Calculated properties

freestanding ZrO2 membrane with (001) faces and 6 cation layers, derived from the antipolar orthorhombic Pbca polymorph, indices in the a, b, c = 10.1, 5.3, 5.1 Å setting, adsorbate-free by r²SCAN+rVV10 (remark: not checked against measurements; the k-mesh can miss a band edge) => IP (average of both sides) 6.97 eV, depth of the conduction band minimum below the vacuum level, averaged over both faces 3.10 eV, theoretical band gap (counting any surface states) 3.87 eV
Cu [Fm-3m], V on Cu's site at the 1/2⟨110⟩ 60° dislocation, Burgers vector 1/2⟨110⟩, line along ⟨110⟩, glide plane (111), one defect per 7.6 Å of line by PBEsol => nearest-neighbor distance of V at the dislocation core 2.48 Å, Löwdin charge on V at the dislocation core -0.05 e, Hirshfeld magnetic moment of V at the dislocation core 1.62 μB, lowest-energy site to core center distance 3.5 Å, excess Voronoi volume of its most stable site in the clean dislocation core 5.9 %
cubic NiAl(201) surface [Pm-3m], miscut from aluminum-terminated (100), not reconstructed, second most favorable edge in PBEsol at the middle of the chemical potential range, most undercoordinated atom Al with 6 neighbors, 0.5 Al atoms per period above the bulk-plus-terrace count by LDA on rescaled PBEsol geometries (remark: not checked against measurements) => surface formation energy (chemical potentials midway between the pure elements' limits) 2.61 J m-2
H at the symmetric (10-12)[1-210] tilt GB in Ru (hcp), interstitial impurity, 5.84 impurity atoms per nm² by PBEsol + Landauer transport (remark: the same calculation in r2SCAN missed its lab check on pure metals' clean boundaries) => segregation-induced change in GB specific resistance 0.001 fΩ m², resistance–area product (RA) 0.544 fΩ m², mean electron reflectivity 48.5 %, Landauer–Büttiker conductance per unit area 0.8920 ×10¹⁵ S/m²
amorphous Si4O5N2 with one added Al atom, q = +2, EF = Eg/2 above the VBM, average of the lowest-energy sites of all cells by HSE06 on r²SCAN geometries (remark: not checked against measurements; a learned potential made the glass; charge or spin leaves the guest in some cells) => solution energy relative to a free aluminum atom -1.26 eV
gaseous Zr(MeCp)2Me(OMe), name: methoxo(methyl)bis(methylcyclopentadienyl)zirconium by ωB97X-D3(BJ) => center-to-ligand d_min(Zr–C) 2.271 Å, longest center-to-ligand Zr–C distance 2.552 Å, distance between Zr and O 1.945 Å, smallest C-Zr-MeCp angle 103 degrees, largest C-Zr-MeCp angle 104 degrees, θ(C–Zr–O) 98 deg
amorphous SiO2 with a surface OH density of 4.1 nm⁻², band of the symmetric Si-Cl stretch of Cl bonded to Si (mixed with the skeletal bend at SiH bonded to two Cl and O; one mode per cell) at the reacting site before the step O-SiHCl2* + H2O → O-SiHCl(OH)* + HCl (earlier: SiHCl3 binds at O-H and loses Cl as HCl), A_cell = 1.5 nm² by PBEsol (remark: not checked against measurements; one small patch, and a learned potential made the glass; less sure, as it couples to atoms that were held) => IR band intensity per simulation cell (electric field along the surface normal) 0.2 km/mol
As dangling bond backed by one As atom, one Ga atom and one In atom near the Al2O3 interface with the As-terminated (001) face of In0.5Ga0.5As, 1.4 Å into the In0.5Ga0.5As from interface 2, the lower As-terminated (001) face of In0.5Ga0.5As against Al2O3, total charge 0, reaction: As• + NH3 → As-NH2 + H by RPBE (remark: one path at one site in one model; the bonds that change differ from those named; the released atom ends up bonded, not free; not checked against measurements) => ΔE‡ (forward) 0.88 eV
W at the Σ11 (113)[1-10] symmetric tilt grain boundary in bcc Mo, substituting on the most open Mo site, one solute atom per 0.99 nm² by r2SCAN (remark: this method missed its lab check) => E_seg vs. substitutional solute in bulk Mo (E_seg < 0: segregation favored) 0.19 eV
second transition state in the aqueous cleavage of the Si-O bond of Si(CH3)2(OH)-OH (a cluster model of a low-k organosilicate) by HF2⁻, 3 further explicit waters, etchant at 1 mol/L, associative path; at this point: Si-O breaks by ωB97M-V/SMD//B3LYP-D4 => Wiberg bond index of the Si–O bond to the leaving group 0.20, partial charge on the central Si from IAO population analysis 1.74 e, net atomic charge of the leaving O from IAO population analysis -0.78 e
amorphous SiO2 between Ru(0001) electrodes with 1.1 more O per nm², O atom (bonded to 2 Si at 1.66 to 1.67 Å and 1 Ru at 2.44 Å; 2.5 Å into the amorphous SiO2 from the electrode's outer plane) in a stack by LAK ΔSCF on r²SCAN geometries (remark: atoms' shifts narrowly missed their lab check; one small model of the interface; the shift's zero is unsure by a few tenths of an eV) => O 1s BE shift (reference: mean peak position in amorphous SiO2, 3–5.5 Å from the metal) -0.09 eV
AlN(10-10), with one OH on each top Al and one H on each top N, after adsorbing 8.6 HCl per nm², A = 0.93 nm² per surface cell by r²SCAN+rVV10 (remark: a rebuilt layer, which a real surface needn't reach; the starting surface has a lower form) => mean Bader charge of lifted surface O bonded to 2 H from the added atoms, before modification -1.45 e, mean Bader charge on the modified surface, lifted O bonded to 2 added H -1.24 e